gaseous Al(NCO), name: (isocyanato)aluminium; B2GP-PLYP-D3(BJ)//ωB97X-D3(BJ) (remark: not checked against measurements); vertical IE 9.23 eV; adiabatic ionization potential 9.01 eV
gaseous Ir(cod), name: (1,5-cyclooctadiene)iridium; B2GP-PLYP-D3(BJ)//ωB97X-D3(BJ) (remark: not checked against measurements); vertical IE 5.87 eV; adiabatic ionization potential 5.78 eV; electron affinity at the fixed neutral geometry 0.33 eV; adiabatic electron affinity (EA_a) 0.43 eV; vertical electron detachment energy of the anion 0.48 eV